Calculated properties

| formula | space group | system | theory | remark | formation enthalpy [eV] |
|---|---|---|---|---|---|
| KInTe2 | I4/mcm | neutral tellurium on the indium site, supercell size: 32 atoms, reference: pure elements | HSE06 | doubtful: it includes the strain energy of another functional's geometry | 2.76 |